compound, space group, system, method, remark, result
C, Fd-3m, Ni on C's site, r2SCAN with HSE06 band edges, this method missed its lab check on levels, "ZPL position for electron capture by a center of charge +1 3.52 eV; lattice relaxation energy for electron capture by the +1 charge state 0.30 eV; ⟨ħω⟩ (e⁻ capture, initial q = +1) 81 meV; Huang–Rhys factor S (lower bound, electron capture, q = +1) 3.7; classical barrier for nonradiative electron capture in the +1 charge state 8.73 eV; free-to-bound emission linewidth at room temperature (electron capture in charge state +1) 0.38 eV"
tetragonal lead titanate, -, interstitial Ta atom, r2SCAN with HSE06 band edges, a lower state may be missing; an unsure finite-size correction; the guest may have taken a host atom's site, "ZPL energy for hole capture by the +4 charge state 1.91 eV; dFC (hole capture, initial charge state +4) 0.79 eV; mean phonon energy ħω for hole capture at q = +4 69 meV; Huang–Rhys factor S (lower bound, hole capture, q = +4) 11.5; classical barrier for nonradiative hole capture in charge state +4 0.39 eV; emission linewidth at room temperature for hole capture by the +4 charge state 0.59 eV"
zinc-blende ZnTe, -, Te-site Si, HSE06, -, "ZPL position for electron capture by a center of charge -1 1.19 eV; lattice relaxation energy for electron capture by the -1 charge state 0.32 eV; ⟨ħω⟩ (e⁻ capture, initial q = -1) 27 meV; Huang–Rhys factor S (lower bound, electron capture, q = -1) 11.9; classical barrier for nonradiative electron capture in the -1 charge state 0.60 eV; PL band maximum ħω_max for radiative capture of a CBM electron in charge state -1 0.87 eV"
zinc-blende ZnSe, "F-43m, No. 216", Zn-site Ti, r2SCAN with HSE06 band edges, this method missed its lab check on levels, "ZPL energy for hole capture by the 0 charge state 1.48 eV; dFC (hole capture, initial charge state 0) 0.31 eV; mean phonon energy ħω for hole capture at q = 0 25 meV; Huang–Rhys factor S (lower bound, hole capture, q = 0) 12.5; classical barrier for nonradiative hole capture in charge state 0 1.12 eV; emission linewidth at room temperature for hole capture by the 0 charge state 0.31 eV"